DFT results

O vacancy close to the interface between SiO2 and 4H-SiC(11-20), a-SiO2 side, 4.0 Å from interface 2, site with 2 Si nearest neighbors / hybrid DFT (HSE06) (remark: one site in one model; a metastable level; not converged with the cell's size; this method missed its lab check) / (+2/+1) charge transition level above the VBM of 4H-SiC: 1.14 eV / +2/+1 charge-transition level with respect to the 4H-SiC CBM, positive below it: 1.99 eV / E_t − E_v (+2/+1), a-SiO2: 3.34 eV / thermodynamic transition level (+2/+1), energy below the conduction band minimum of amorphous SiO2: 4.14 eV / (+1/0) charge transition level above the VBM of 4H-SiC: 0.36 eV / +1/0 charge-transition level with respect to the 4H-SiC CBM, positive below it: 2.78 eV